DFT results

formula; space group; method; remark; result
Cs1 P1 Zn1; P63/mmc, hexagonal; HSE06; -; "D_calc 4.418 g/cm³; mean nearest-neighbour distance 2.845 Å; lattice constant a 4.130 Å; lattice parameter c 11.67 Å; average nearest-neighbor distance at the 12-coordinate Cs site 3.767 Å"
Lu1 O4 Sb1; I41/a, tetragonal; HSE06; -; "D_calc 8.230 g/cm³; mean nearest-neighbour distance 1.955 Å; lattice constant a 5.151 Å; lattice parameter c 10.97 Å; average nearest-neighbor distance at the 8-coordinate Lu site 2.324 Å"
Ni8Ga; I4/mmm; r²SCAN; doubtful: two programs disagree under PBEsol; D_calc 9.252 g/cm³
Au1 Ti3 Zn2; P4mm, tetragonal; PBEsol; -; "D_calc 8.398 g/cm³; mean nearest-neighbour distance 2.701 Å; lattice constant a 3.195 Å; lattice parameter c 9.129 Å; average nearest-neighbor distance at the 14-coordinate Au site 2.894 Å"